Computed values

With r²SCAN, we obtain for SnSi7C8 (P3m1) (-2.4% biaxial strain in the (0001) plane) a cell length a of 3.063 Å, a length of lattice vector c of 20.75 Å, a volumetric mass density of 4.053 g/cm³, a ⟨dNN⟩ of 1.882 Å, a shortest bond length from C to its first coordination sphere of 1.831 Å and a distance from carbon to the furthest atom in its first coordination sphere of 2.024 Å.
Calculations on AgCu2Ni (#8) with SevenNet-0 (machine-learned potential) (remark: without LO-TO splitting) yield a highest Γ-point phonon frequency of 241 1/cm.
With HSE06@PBE, we obtain for GeZr2O6 (C2) a calculated min. direct gap of 6.274 eV.
Calculations on Ba2O6ScTa (#25) with LAK (remark: doubtful: it includes the strain energy of another functional's geometry) yield a ΔHf of -3.5 eV atom⁻¹.